DFT results

Formula  Space group  System  Method  Remark  Result
Au3Ag4  No. 71  (010) surface, film thickness 10.2 Å  GGA-PBEsol  -  electronic density of states near the Fermi level (within about 0.2 eV) 0.295 states/eV per atom
UCuSb2  No. 129  (101) surface, film thickness 7.8 Å  HSE  -  electronic density of states near the Fermi level (within about 0.2 eV) 0.308 states/eV per atom; spin polarization near the Fermi level 6.86 %; maximum atom-resolved spin moment 2.607 Bohr magnetons
L12 CrPt3  No. 221  (311) surface, film thickness 5.8 Å  GGA-PBEsol  -  electronic density of states near the Fermi level (within about 0.2 eV) 1.218 states/eV per atom; spin polarization near the Fermi level 45.95 %
MnSnSe4  No. 10  -  HSE  -  electronic density of states near the Fermi level (within about 0.2 eV) 0.106 states/eV per atom; spin polarization near the Fermi level 82.96 %; maximum atom-resolved spin moment 3.798 Bohr magnetons
Mg5Pd4Ni  No. 123  (110) surface, film thickness 8.5 Å  HSE  doubtful  electronic density of states near the Fermi level (within about 0.2 eV) 0.306 states/eV per atom
AuCuIn4  No. 123  (101) surface, film thickness 3.7 Å  r²SCAN+D4  -  electronic density of states near the Fermi level (within about 0.2 eV) 0.444 states/eV per atom
Sc2ZrAl5  I4/mmm  -  r²SCAN  -  electronic density of states near the Fermi level (within about 0.2 eV) 0.489 states/eV per atom
TaPtZn2  No. 99  (110) surface, film thickness 4.0 Å  r²SCAN+rVV10+SOC  doubtful  electronic density of states near the Fermi level (within about 0.2 eV) 0.607 states/eV per atom